HSE06 hybrid DFT gives CaGe2P2 (R-3m, no. 166) a near-Fermi-level density of states (DOS, window half-width ≈ 0.4 eV) of 0.079 states/eV per atom.

SOGGA gives CuSn2 (Fm-3m) (remark: doubtful) a near-Fermi-level density of states (DOS, window half-width ≈ 0.4 eV) of 0.498 states/eV per atom.